* In₆AuBa [P4/mmm]: DFT (r2SCAN) Re ε_r at 633 nm wavelength -2.0, optical dielectric constant (imaginary part, 633 nm) 25
* Ba4PdPt3 [Pmm2]: DFT (r2SCAN) Re ε_r at 633 nm wavelength 5.0, optical dielectric constant (imaginary part, 633 nm) 12
* Ir₂CeB₂ [Fddd]: DFT (r2SCAN) Re ε_r at 633 nm wavelength 7.0, optical dielectric constant (imaginary part, 633 nm) 11
* Ga₃In₂Mg [C2/c]: DFT (r2SCAN) Re ε_r at 633 nm wavelength -40, optical dielectric constant (imaginary part, 633 nm) 23
* CaP₃ [C2/m]: DFT (r2SCAN) Re ε_r at 633 nm wavelength 14, optical dielectric constant (imaginary part, 633 nm) 4.4
* CuPt₂Mo [P4/mmm]: DFT (r2SCAN) Re ε_r at 633 nm wavelength -0.11, optical dielectric constant (imaginary part, 633 nm) 28
* Al₅PdCo₂Ti₂ [P4/mbm]: DFT (r2SCAN) Re ε_r at 633 nm wavelength -2.2, optical dielectric constant (imaginary part, 633 nm) 20
* CaLaPt8B2 [P6/mmm]: DFT (r2SCAN) Re ε_r at 633 nm wavelength -3.6, optical dielectric constant (imaginary part, 633 nm) 25
* BaAu2SnBi [I-4m2]: r²SCAN+rVV10 Re ε_r at 633 nm wavelength -5.3, optical dielectric constant (imaginary part, 633 nm) 8.1
* Au₃V [P4/mmm]: DFT (r2SCAN) Re ε_r at 633 nm wavelength -4.2, optical dielectric constant (imaginary part, 633 nm) 25
* AgV2Br6 [P-31m]: r²SCAN+U+rVV10 Re ε_r at 633 nm wavelength 4.5, optical dielectric constant (imaginary part, 633 nm) 0.29
* BiNiBaAs [P4/nmm]: r²SCAN+rVV10 Re ε_r at 633 nm wavelength -4.6, optical dielectric constant (imaginary part, 633 nm) 6.3
* Nb₂ZrSb [Cmcm]: DFT (r2SCAN) Re ε_r at 633 nm wavelength 1.5, optical dielectric constant (imaginary part, 633 nm) 20
* Pd7Ag [Fm-3m]: DFT (r2SCAN) Re ε_r at 633 nm wavelength -13, optical dielectric constant (imaginary part, 633 nm) 17
* CdHg₃H₄ [Immm]: r²SCAN+rVV10 Re ε_r at 633 nm wavelength 3.7, optical dielectric constant (imaginary part, 633 nm) 5.4
* AuAg₂Mg₃ [P3̄m1]: DFT (r2SCAN) Re ε_r at 633 nm wavelength -16, optical dielectric constant (imaginary part, 633 nm) 21
* Ag₄Sc₃Ge₂Si₂ [Immm]: DFT (r2SCAN) Re ε_r at 633 nm wavelength 9.5, optical dielectric constant (imaginary part, 633 nm) 23
* Y3NbN4 [Cmmm]: DFT (r2SCAN) Re ε_r at 633 nm wavelength -1.8, optical dielectric constant (imaginary part, 633 nm) 3.6
* Ba2Pt6InAl [R-3m]: DFT (r2SCAN) Re ε_r at 633 nm wavelength -1.8, optical dielectric constant (imaginary part, 633 nm) 19
* Al₇Ag₂La₂Ca [R3̄m]: DFT (r2SCAN) Re ε_r at 633 nm wavelength -4.3, optical dielectric constant (imaginary part, 633 nm) 29
* NaSrPd4 [F-43m]: DFT (r2SCAN) Re ε_r at 633 nm wavelength -7.5, optical dielectric constant (imaginary part, 633 nm) 17
* Ru₂LaAs₂ [I4/mmm]: DFT (r2SCAN) Re ε_r at 633 nm wavelength 8.5, optical dielectric constant (imaginary part, 633 nm) 15
* ReSi [P213]: DFT (r2SCAN) Re ε_r at 633 nm wavelength 14, optical dielectric constant (imaginary part, 633 nm) 10
* Zn₄Cu₈La [I4/mmm]: DFT (r2SCAN) Re ε_r at 633 nm wavelength -15, optical dielectric constant (imaginary part, 633 nm) 13